DFT (r2SCAN) gives BaEuAg2S2F2 in P4mm a CIELAB lightness of 50, a CIELAB a* of -2, a colour coordinate b* of -2 and a C*ab of 2.
DFT (r2SCAN) predicts that Ca3Ru4Si4 in I-43m, cubic has a CIELAB lightness of 70, a CIELAB a* of 0.00, a colour coordinate b* of 6 and a C*ab of 6.
DFT (r2SCAN) predicts that Ti4CoNiP2 in Pm, monoclinic has a CIELAB lightness of 76, a CIELAB a* of 0.00, a colour coordinate b* of 0.00 and a C*ab of 0.00.
DFT (r2SCAN) predicts that ZrAgB in P-3m1 has a CIELAB lightness of 77, a CIELAB a* of 8, a colour coordinate b* of 6 and a C*ab of 10.
r2SCAN+rVV10 predicts that SrMgSb2 in Pnma, orthorhombic has a CIELAB lightness of 65, a CIELAB a* of 6, a colour coordinate b* of -2 and a C*ab of 6.
DFT (r2SCAN) gives CaAuZn2Sn in I4mm, tetragonal a CIELAB lightness of 79, a CIELAB a* of 1, a colour coordinate b* of -1 and a C*ab of 2.
DFT (r2SCAN) gives BaPd2PtAs2 in I4/mmm, tetragonal a CIELAB lightness of 66, a CIELAB a* of -3, a colour coordinate b* of 1 and a C*ab of 3.
DFT (r2SCAN) predicts that Sr2Ca6Au in Fm-3m, cubic has a CIELAB lightness of 87, a CIELAB a* of -3, a colour coordinate b* of 8 and a C*ab of 9.
DFT (r2SCAN) predicts that TaMnCoRu in F-43m, cubic has a CIELAB lightness of 79, a CIELAB a* of 2, a colour coordinate b* of -2 and a C*ab of 2.
DFT (r2SCAN) predicts that Ca4Ag3Ga in Pmm2 has a CIELAB lightness of 85, a CIELAB a* of -3, a colour coordinate b* of 5 and a C*ab of 6.
DFT (r2SCAN) predicts that BaNi2Si2 in P4/nmm, tetragonal has a CIELAB lightness of 76, a CIELAB a* of -2, a colour coordinate b* of 7 and a C*ab of 8.
DFT (r2SCAN) gives ScMn3C2 in Amm2 a CIELAB lightness of 75, a CIELAB a* of 0.00, a colour coordinate b* of 3 and a C*ab of 3.